Calculations on CsTiTe2 (R-3m) (without spin polarization) with r²SCAN+rVV10 yield a volume per atom of 32.0 Å³ per atom.
Calculations on Zr5Ru4 (I-43m) with a learned potential, on a structure that the potential relaxed and DFT didn't yield a MLIP-relaxed volume (no DFT relaxation) of 17.72 Å³ per atom, a MLIP formation energy (MLIP-relaxed structure, no DFT relaxation) of -0.571 eV atom⁻¹ and a ML-potential decomposition energy (negative if stable, structure relaxed by the potential and not by DFT) of 58 meV/atom.
With r²SCAN+rVV10, we obtain for Ba2Pa2O7 (Fd-3m) a ΔEf of -3.68 eV atom⁻¹.
Calculations on Zr5Pt2In4 (Pbam) with r2SCAN yield a volumetric mass density of 9.43 g cm⁻³, an energy above the convex hull of competing phases of 23 meV/atom, an energy of cohesion of 5.19 eV atom⁻¹ and a density of states at the Fermi level of 0.56 per eV per atom.
With r²SCAN+D4, we obtain for TiW7Se8S8 (P3m1) a shear elastic modulus of 34 GPa and an E-modulus of 84 GPa.
Calculations on BaIr4Bi12(310) (Im-3) with r²SCAN+rVV10 yield a workfunction of 4.23 eV.
Calculations on chalcopyrite MgSnAs2(110) with RPBE yield a hydrogen adsorption energy calculated with the RPBE functional of 0.02 eV.
Calculations on Fe3Pd (P4/nmm) with r2SCAN yield a volumetric mass density of 8.96 g cm⁻³, an energy above the convex hull of competing phases of -9 meV/atom, an energy of cohesion of 4.59 eV atom⁻¹ and a density of states at the Fermi level of 0.57 per eV per atom.
With r2SCAN, we obtain for CoAlO3(10-17) (R32) (without spin polarization) (remark: may be polar) a surface formation energy of 2.59 J/m^2.
With r2SCAN, we obtain for Nb8NiBeSi2 (P422) a mean formation energy of a set of vacancies of 3.00 eV.
Calculations on MnInO(BO3) (Pnma) with r²SCAN+U yield a magnetic moment of 0.00 Bohr magnetons per atom.
Calculations on bismuth(III) oxide (P-421c) with HSE06 yield a calculated minimum direct energy gap of 2.86 eV, a volumetric mass density of 8.74 g cm⁻³ and an energy above the convex hull of competing phases of 12 meV/atom. Experimentally, it has a band gap of 2.58 eV (β, tetragonal) and a density of 9.14 g/cm³ (β, tetragonal).
With r2SCAN, we obtain for ThPd2Ge2 (I4/mmm) a K0 of 139 GPa.
With r2SCAN, we obtain for Ni2Pd4Cu3In3(001) (P-1) (without spin polarization) a surface formation energy of 1.27 J/m^2.
With r2SCAN, we obtain for NaCa3La3Cd6As6Se5 (P3m1) a magnetic moment of 0.00 Bohr magnetons per atom.
Calculations on InSn2Bi (I-42d) (face: (0 0 1)) with a learned potential, on slabs that it relaxed and DFT didn't yield a ⟨γ⟩_Wulff (MLIP-relaxed slabs, not DFT-relaxed) of 0.50 J/m^2, an area fraction of the dominant facet family in the Wulff shape (MLIP-relaxed slabs, no DFT relaxation) of 52 %, a Wulff shape flatness (MLIP-relaxed slabs, no DFT relaxation) of 1.01, a Wulff shape elongation (MLIP-relaxed slabs, no DFT relaxation) of 1, an equilibrium morphology sphericity (slabs optimised by ML potential, not by DFT) of 0.96 and a {001} contribution to the surface area of the equilibrium crystal shape (ECS), from slabs optimized with an ML potential rather than DFT of 8 %.